We ran DFT-r2SCAN on an O atom (bonded to 1 In and 3 Zn; 3.17 Å from the defect) at an O vacancy (charge +2; the missing O was bonded to 2 Ga and 1 Zn; nearest metals Ga at 2.3 Å, Zn at 2.4 Å, Ga at 2.4 Å, Ga at 3.1 Å and In at 3.5 Å) in am-InGaZnO₄ (remark: such values missed their lab check; a learned potential made the glass; the sign means little, as η is near 1) and found that its C_Q (e²qQ/h) of ¹⁷O is 2.70 MHz and its ηQ is 0.93.